First-principles data

TaTi2Fe (No. 40) by HISS -> near-Fermi-level density of states (DOS, window half-width ≈ 0.4 eV) 0.505 states/eV per atom
Y4RuIr2 (No. 166), point defect Y_Ir^0, 28-atom cell by HSE12s -> near-Fermi-level density of states (DOS, window half-width ≈ 0.4 eV) 0.510 states/eV per atom
Y2Zn4GaAl3 (No. 115), point defect Ga_Al^0 (4-fold site), 30-atom cell by DFT-PBEsol -> near-Fermi-level density of states (DOS, window half-width ≈ 0.4 eV) 0.274 states/eV per atom
Sr2AgGa4Ge3 (No. 21), point defect In_Ga (site 2 of 3), 1 in 12 by BEEF-vdW -> near-Fermi-level density of states (DOS, window half-width ≈ 0.4 eV) 0.326 states/eV per atom
Hf6C5O (No. 12) by r²SCAN-L (remark: doubtful) -> near-Fermi-level density of states (DOS, window half-width ≈ 0.4 eV) 0.204 states/eV per atom
ordered Hf0.5Ti0.5N (No. 160), point defect B_i^0, 28-atom cell by DFT-r2SCAN -> near-Fermi-level density of states (DOS, window half-width ≈ 0.4 eV) 0.369 states/eV per atom
ScHfPd6 (P63/mmc), neutral Pd vacancy (site 1 of 2), 32-atom cell by DFT-r2SCAN -> near-Fermi-level density of states (DOS, window half-width ≈ 0.4 eV) 0.356 states/eV per atom
NbW3Se5Te3 (No. 156), point defect P_Se (site 3 of 5), 1 in 15 by HSE12s -> near-Fermi-level density of states (DOS, window half-width ≈ 0.4 eV) 0.316 states/eV per atom